Simulation summary

[transition-state theory on PBEsol with r2SCAN+rVV10's prefactor] a single Mo adatom on one layer of pseudomorphic Zn on Cu(100) (remark: not checked against measurements; the adatom is metastable, as it's lower once it enters or rearranges the surface; the adatom is partly embedded, or the surface buckles under it; probably depends on the cell's size; the added element's arrangement is assumed; the prefactor is assumed, and may be tenfold off): Γ_ex per path for adatom exchange with a surface atom at 25 °C = 2200 s⁻¹, Γ_ex per path for adatom exchange with a surface atom at 100 °C = 140000 s⁻¹, Γ_ex per path for adatom exchange with a surface atom at 250 °C = 1.6e+07 s⁻¹, Γ_ex per path for adatom exchange with a surface atom at 400 °C = 2.3e+08 s⁻¹